Calculated properties

CdV$_2$SnO$_6$ (#146) by PBEsol => DOS near E$_F$ (about ±0.2 eV) 0.622 states/eV per atom, spin polarisation near the Fermi level 99.58 %, largest local spin magnetic moment μ$_{spin}$ 0.913 Bohr magnetons
ScNbTe$_3$ (#148) by SCAN => DOS near E$_F$ (about ±0.2 eV) 0.593 states/eV per atom
RuRh (#5), biaxially strained by -1% in the (010) plane by r²SCAN => DOS near E$_F$ (about ±0.2 eV) 0.894 states/eV per atom, E$_{strain}$ 5.721 meV per atom, mean in-plane stress σ$_∥$ (positive = tensile) -6.637 GPa
ZrWTe$_8$ (#89), +2.4% strain applied along the [110] axis by PBEsol => DOS near E$_F$ (about ±0.2 eV) 0.296 states/eV per atom, E$_{strain}$ 3.425 meV per atom, uniaxial stress σ (positive in tension) 1.566 GPa
CuIn$_2$GeO$_6$ (#187) by PBEsol => DOS near E$_F$ (about ±0.2 eV) 0.122 states/eV per atom, spin polarisation near the Fermi level 12.62 %, largest local spin magnetic moment μ$_{spin}$ 0.603 Bohr magnetons
AgIr$_3$Ni$_2$ (#156) by PBE => DOS near E$_F$ (about ±0.2 eV) 1.249 states/eV per atom, spin polarisation near the Fermi level -14.51 %, largest local spin magnetic moment μ$_{spin}$ 0.752 Bohr magnetons
NiAs-type SnCu (P63/mmc) by r²SCAN+SOC => DOS near E$_F$ (about ±0.2 eV) 0.319 states/eV per atom, average band velocity magnitude at E$_F$ 11.70 10⁵ m/s
SrAl$_4$ (#139), ε$_{biax}$ = +1.6% in the (100) plane, all other strains zero by PBEsol => DOS near E$_F$ (about ±0.2 eV) 0.272 states/eV per atom, E$_{strain}$ 4.454 meV per atom, mean in-plane stress σ$_∥$ (positive = tensile) 2.055 GPa
HfMoCN (P3m1), -3.6% biaxial strain in the (0001) plane by r²SCAN => DOS near E$_F$ (about ±0.2 eV) 0.795 states/eV per atom, average band velocity magnitude at E$_F$ 2.990 10⁵ m/s, E$_{strain}$ 27.78 meV per atom, mean in-plane stress σ$_∥$ (positive = tensile) -9.674 GPa
Ge5Si2C (P3m1), +1% biaxial strain in the (0001) plane, other dimensions held by LDA => DOS near E$_F$ (about ±0.2 eV) 0.079 states/eV per atom, E$_{strain}$ 2.313 meV per atom, mean in-plane stress σ$_∥$ (positive = tensile) 2.091 GPa
CuCoNi2 (R-3m) by PBEsol => DOS near E$_F$ (about ±0.2 eV) 1.075 states/eV per atom, average band velocity magnitude at E$_F$ 3.096 10⁵ m/s, spin polarisation near the Fermi level -67.85 %, largest local spin magnetic moment μ$_{spin}$ 1.666 Bohr magnetons, intraband plasma frequency ω$_p$ (isotropic average) 6.406 eV, unscreened plasma energy in the basal plane 6.676 eV
TiPdGe (#189) by rev-vdW-DF2 => DOS near E$_F$ (about ±0.2 eV) 0.496 states/eV per atom
Au2SiP2 (Cmcm) by r²SCAN+SOC => DOS near E$_F$ (about ±0.2 eV) 0.310 states/eV per atom
AuSn2Sb2 (C2/c) by optB88-vdW => DOS near E$_F$ (about ±0.2 eV) 0.414 states/eV per atom
VPtS4 (P2/m) by LAK => DOS near E$_F$ (about ±0.2 eV) 0.396 states/eV per atom, spin polarisation near the Fermi level 66.55 %, largest local spin magnetic moment μ$_{spin}$ 1.302 Bohr magnetons
MgY$_6$Ag (#187) by PW91 => DOS near E$_F$ (about ±0.2 eV) 1.459 states/eV per atom
Hf$_2$TiMoN$_4$ (#99), under 9 GPa pressure by r²SCAN => DOS near E$_F$ (about ±0.2 eV) 0.451 states/eV per atom
niobium diselenide (NbSe$_2$), two-dimensional (2D) nanosheet, both in-plane lattice constants changed by +1.2% by GFN1-xTB (tight binding) => DOS near E$_F$ (about ±0.2 eV) 1.594 states/eV per atom, E$_{strain}$ 1.595 meV per atom, mean normal membrane stress (tension positive) 0.653 N/m
AuCuSnSb (#156) by r²SCAN => DOS near E$_F$ (about ±0.2 eV) 0.401 states/eV per atom, average band velocity magnitude at E$_F$ 8.302 10⁵ m/s
HfNb2CN2 (P3m1), +1% biaxial strain in the (11-20) plane by r²SCAN => DOS near E$_F$ (about ±0.2 eV) 0.423 states/eV per atom, E$_{strain}$ 3.690 meV per atom, mean in-plane stress σ$_∥$ (positive = tensile) 5.210 GPa
FeAu7 (Im-3m) by r²SCAN => DOS near E$_F$ (about ±0.2 eV) 0.748 states/eV per atom, spin polarisation near the Fermi level -54.80 %, largest local spin magnetic moment μ$_{spin}$ 3.238 Bohr magnetons
Sb2O3 (P42/mcm) by PBEsol (remark: doubtful) => DOS near E$_F$ (about ±0.2 eV) 0.115 states/eV per atom
Mo6CoIr (Pm-3) by PW91 => DOS near E$_F$ (about ±0.2 eV) 1.250 states/eV per atom, spin polarisation near the Fermi level -10.77 %, largest local spin magnetic moment μ$_{spin}$ 1.123 Bohr magnetons
ZrNbO4 (R-3m) by LDA (VWN) => DOS near E$_F$ (about ±0.2 eV) 0.909 states/eV per atom